Computed values

Formula  Case  Functional  Remark  Result
clean W(110) surface  reaction Hf(NMe2)4 → Hf(NMe2)3* + NMe2* (Hf(NMe2)4 = tetrakis(dimethylamido)hafnium) at a full inhibitor layer of octylphosphonic acid (bound by OctPO3H2 → PC8H18O3* + ½ H2; 5.4 per nm²), lateral cell area 1.48 nm², under 10 Pa of gas  transition-state theory on rev-vdW-DF2//r2SCAN+rVV10  not checked against measurements; a surface atom is drawn up, over an unknown barrier; from a constrained structure, not a true saddle; its electronic state is in doubt; the inhibitors move aside, over an unknown barrier; with estimated vibrations  log10 of the rate constant of the reaction from the adsorbed state in s⁻¹ (250 °C) -142.7
amorphous SiO$_2$ surface with an OH density of 4.1 nm⁻²  reaction O-[C10H23Si]* + HfCl4 → O-HfCl3* + [C10H23Si]Cl at a full inhibitor layer of (dimethylamino)dimethyl(octyl)silane (bound by SiMe2(nOct)(NMe2) + H* → SiC10H23* + C2H7N; 2.8 per nm²), lateral cell area 1.45 nm², under 10 Pa of gas  transition-state theory on HSE06-D3(BJ)//r2SCAN+rVV10  not checked against measurements; an unconfirmed saddle; one patch of a glass that a learned potential made; the slab has a lower form; with estimated vibrations  log10 of the rate constant of the reaction from the adsorbed state in s⁻¹ (250 °C) -10.9
amorphous HfO2 with 6.7 F per nm²  reaction F* + Hf(MeCp)2Me(OMe) → Me* + Hf(MeCp)2F(OMe) (Hf(MeCp)2Me(OMe) = methoxo(methyl)bis(methylcyclopentadienyl)hafnium), 1.19 nm² cell, gas at 10 Pa  transition-state theory on HSE06-D3(BJ)//r2SCAN+rVV10  r2SCAN+rVV10 missed its lab check on sticking probabilities; a lower path may exist; one patch of a glass that a learned potential made; the slab has a lower form; with estimated vibrations  log10 of the rate constant of the reaction from the adsorbed state in s⁻¹ (250 °C) -3.2
clean Ru(0001) surface  reaction [C8H18O3P]H* + Hf(NMe2)4 → [C8H18O3P]Hf(NMe2)3* + HNMe2 (Hf(NMe2)4 = tetrakis(dimethylamido)hafnium) at a full inhibitor layer of octylphosphonic acid (bound by OctPO3H2 → PC8H18O3* + ½ H2; 5.7 per nm²), lateral cell area 1.57 nm², under 10 Pa of gas  transition-state theory on optB88-vdW//r2SCAN+rVV10  not checked against measurements; a lower path may exist; an inhibitor lifts off the surface, over an unknown barrier; from a constrained structure, not a true saddle; with estimated vibrations  log10 of the rate constant of the reaction from the adsorbed state in s⁻¹ (250 °C) -86.7
clean Cu(111) surface  reaction RuCpEt(CO)2 → Ru(C5H5)(CO)2* + Et* (RuCpEt(CO)2 = dicarbonyl(cyclopentadienyl)(ethyl)ruthenium), lateral cell area 0.88 nm², under 10 Pa of gas  transition-state theory on optB88-vdW//r2SCAN+rVV10  r2SCAN+rVV10 missed its lab check on sticking probabilities; a lower path may exist; the saddle may be that of another motion  log10 of the rate constant of the reaction from the adsorbed state in s⁻¹ (250 °C) 3.9; log10 of the reverse rate constant in s⁻¹ (250 °C) 0.0; log10 of the forward rate per site in s⁻¹, ignoring the reverse reaction (250 °C) -2.1
clean (100)-oriented TiN surface  reaction AlHMe2 → C2H6Al* + H* (by C-H scission, on the surface's metal atoms; AlHMe2 = hydridodimethylaluminium) at a full inhibitor layer of butanethiol (bound by BuSH → C4H9S* + ½ H2; 5.6 per nm²), lateral cell area 1.78 nm², under 10 Pa of gas  transition-state theory on rev-vdW-DF2//r2SCAN+rVV10  not checked against measurements; an unconfirmed saddle; its electronic state is in doubt; other bonds change too; the inhibitors move aside, over an unknown barrier; the reference layer relaxed to a lower form; with estimated vibrations  log10 of the rate constant of the reaction from the adsorbed state in s⁻¹ (250 °C) -11.0